Calculated properties

PBE+D3(BJ) gives Li5SbO [F-43m] an effective mass of electrons of 0.12 m_0.

PET-OMat-S (machine-learned potential) predicts that tin antimonide (SnSb) [P6/mmm] (remark: without LO-TO splitting) has a highest-frequency Γ mode without LO–TO splitting of 111 cm^-1.